a single Sn adatom on bare RuAl(110) by rev-vdW-DF2 => d_min(adatom–Ru) at the lowest-energy adsorption site 2.62 Å, perpendicular height over the clean surface's highest atom, in the most favorable site 2.12 Å, net Bader charge at the lowest-energy adsorption site 0.28 e, absolute value of the Hirshfeld-projected spin moment on the adatom, most stable site 0.00 Bohr magnetons